Calculated properties

Within r2SCAN with hybrid band edges, the SiGe–amorphous B0.8Si0.2O1.6 interface (remark: a learned potential made the glass; this method failed its lab check) is found to have a conduction band step from SiGe to B0.8Si0.2O1.6 of 3.948 eV and a valence band step from B0.8Si0.2O1.6 to SiGe of 5.555 eV.

Within r2SCAN+rVV10 with HSE06 band edges, the BaCu2O2(100)/barium calcium tungstate (101) interface is found to have a valence band step from Ba2CaWO6 to BaCu2O2 of 1.47 eV and a conduction band step from Ba2CaWO6 to BaCu2O2 of -0.19 eV.

thulium oxyiodide (001)/lead tetrafluoride (001) was studied in r2SCAN+rVV10, where its work of separation per unit area equals 0.22 J m⁻², its d_min (film–substrate) equals 3.05 angstrom and its potential step due to the interface dipole equals -2.13 eV.

platinum(II) sulfide (110)/BaMg2Sb2(10-11) was studied in r2SCAN+rVV10, where its work of separation per unit area equals 1.52 J m⁻², its d_min (film–substrate) equals 2.39 angstrom and its potential step due to the interface dipole equals 1.68 eV.

the cobalt sulfarsenide (010)/copper vanadium selenide (100) interface was studied in r2SCAN+rVV10 with HSE06 band edges, where its valence band step from Cu3VSe4 to CoAsS equals -0.12 eV and its conduction band step from Cu3VSe4 to CoAsS equals -0.03 eV.

a crystalline CrRu gate electrode on amorphous hafnium oxide, with 4.5 interfacial O atoms per nm² was studied in DFT (r2SCAN) (remark: a learned potential made the glass), where its electrode work function (WF) after interface cleavage equals 5.315 eV and its work of separation W_sep without relaxation equals 2.413 J m⁻².

Within a dielectric-dependent hybrid with spin–orbit coupling, β-Ga2O3/β-(AlxGa1−x)2O3 (x = 0.125), (−201) orientation, at the in-plane lattice constant of β-Al0.5Ga1.5O3 is found to have a conduction band step from β-Ga2O3 to β-Al0.25Ga1.75O3 of 0.179 eV, a calculated energy gap of β-Ga2O3 of 5.163 eV and a calculated energy gap of β-Al0.25Ga1.75O3 of 5.361 eV.

Within DFT (r2SCAN), H-terminated diamond(110) covered by Nb3Ir is found to have an interfacial energy of 1.83 J m⁻².